Computed values

HSE06 on r2SCAN geometries predicts that an added Ir atom in a-Y2O3 (in charge state +1, mean value across supercells) (remark: not checked against measurements; a learned potential made the glass; a lower path may be missing) has a barrier to diffuse 10 Å from its lowest-energy site of 4.01 eV. DD-PBE0 on HSE06 geometries gives a vacancy–S defect pair (V_Hf–S_O) in baddeleyite-type hafnium dioxide (charge -1, spin 1/2, on the O site with 3 Hf at a mean 2.08 Å, about C1 symmetry, nucleus: S with 1 O at 1.61 Å and 2 Hf at 2.77 to 3.30 Å, part of the defect and with the most spin) (remark: this charge is never the stable one; the isotropic part lacks core polarization) a ³³S Fermi contact hyperfine coupling of 33.0 MHz and an anisotropic ³³S hyperfine parameter b (A∥ = a + 2b) of 71.9 MHz. PBE0-D3(BJ)/SMD//B3LYP-D4 predicts that the aqueous cleavage of the B-O bond of BF2-OSi(OH)3 (a cluster model of borosilicate glass) by F⁻ with NH4⁺ (reactants plus 3 explicit H2O, preformed etchant complex conc. 1 M, associative mechanism) (remark: this method missed its lab check) has a free energy of activation ΔG_act (25 °C, max. rise from reactants or any prior minimum, even off-path) of 103.5 kJ/mol and a log10 of the reaction rate per bond in 1/s from the Eyring equation at 25 °C with the preassociated etchant complex at 1 M of -5.3. ωB97M-V//r2SCAN+rVV10 gives the reaction Ga* + 3 F* + CH3OH(g) → Ga vacancy + GaF2(OCH3)(g) + HF(g) at a top Ga atom (originally bonded to 6 F) on GaF3(01-12) at its sixfold site (2.01 nm² cell) (remark: r2SCAN+rVV10 missed its lab check on which materials etch) an overall reaction energy per removed atom of 4.59 eV.